{"compound": "Mo2RhCo", "space_group": "Pmmm", "method": "GAM", "density of states within about 0.4 eV of the Fermi energy [states/eV per atom]": 0.859}
{"compound": "NbSnS2Se2", "space_group": "P-3m1", "system": "neutral vacancy on the Se sublattice, 24-atom cell, μ_i = μ_i(pure element)", "method": "LDA", "remark": "doubtful: it includes the strain energy of another functional's geometry", "formation energy [eV]": 2.50}